RPBE predicts that a (101)-oriented surface of TcNi3Ge4 (Pm) has an E_ad of H using RPBE of -0.17 eV.
RPBE predicts that the (100) surface of LaPtGeSi2 (Imm2) has an E_ad of H using RPBE of 0.02 eV, a CH3 adsorption energy (RPBE) of 0.86 eV and a RPBE adsorption energy difference ΔE_H − ΔE_CH3 of -0.84 eV.